DFT results

Q: What does DD-PBE0 on HSE06 geometries give for Co on Si's site in 3C-SiC (F-43m) (3C polytype, charge -1, spin 2, about D2d symmetry, nucleus: C with 4 Si at 1.88 to 1.89 Å, 3.61 Å from the atom with the most spin, mean of 8 alike)?
A: The isotropic HFCC for ¹³C is -0.31 MHz, the anisotropic ¹³C HFC A$_{aniso}$ (A∥ = A$_{iso}$ + 2A_aniso) is 0.27 MHz and the Voronoi spin population of the atom is 0.003 electrons.